{"compound": "Ca4Pd3Sb8", "space_group": "P-4m2", "system": "Au substituting for Pd (site 2 of 3), 1 in 6", "method": "PBEsol", "density of states within about 0.4 eV of the Fermi level [states/eV per atom]": 0.569}
{"compound": "Al2Ti5C3 MAX phase", "system": "substitutional Sn on the Ti site (Sn_Ti) (site 3 of 3), 1 out of 20", "method": "r2SCAN", "lattice constant a [Å]": 3.071, "lattice constant c [Å]": 48.71, "mean distance from the doped site to its 3 nearest neighbours [Å]": 2.306, "change in volume per atom [%]": 0.877}
{"compound": "Sc4ZnC2Bi", "space_group": "No. 187", "method": "MACE-MPA-0 (machine-learned potential)", "volume [Å³ per atom]": 18}
{"compound": "M-type GdTaO4", "space_group": "C2/c", "system": "N substituting for O (3-fold site), 1 in 16", "method": "vdW-DF2", "remark": "doubtful: it includes the strain energy of another functional's geometry", "substitution energy [eV]": 5.5}
{"compound": "1T'-WTe2", "space_group": "P21/m", "system": "sheet, 4 layers", "method": "r2SCAN+D3(BJ)", "density of states within about 0.2 eV of the Fermi level [states/eV per atom]": 0.157}
{"compound": "AuBa2Se", "space_group": "No. 63", "method": "r2SCAN", "density of states within about 0.4 eV of the Fermi level [states/eV per atom]": 0.576}
{"compound": "AlCuPt2", "space_group": "No. 123", "system": "substitutional Si on the Al site (Si_Al), dopant: Si, 25%", "method": "HSE06", "density of states within about 0.4 eV of the Fermi level [states/eV per atom]": 0.176}
{"compound": "CuAuPd4 (110) surface", "space_group": "No. 123", "system": "film 11.7 angstroms in thickness", "method": "EAM (force field)", "surface energy [J/m²]": 1.5}
{"compound": "Na5RbAs2", "space_group": "No. 156", "method": "HSE06", "calculated band gap [eV]": 0.4}
{"compound": "VTi3Te8", "space_group": "No. 166", "system": "two-dimensional crystal, 2 ML", "method": "HSE12", "density of states within about 0.2 eV of the Fermi level [states/eV per atom]": 0.150, "spin polarisation near the Fermi level [%]": 10.06, "largest spin moment on one atom [μB]": 2.015}
{"compound": "Te2O2SeS", "space_group": "No. 6", "method": "RPA@r2SCAN", "energy of mixing from TeOSe and TeOS in the P21/m structure [meV/atom]": 3.228}
{"compound": "PbCuEr", "space_group": "No. 186", "method": "MS0", "density of states within about 0.2 eV of the Fermi level [states/eV per atom]": 2.236, "spin polarisation near the Fermi level [%]": -93.96, "largest spin moment on one atom [μB]": 2.809}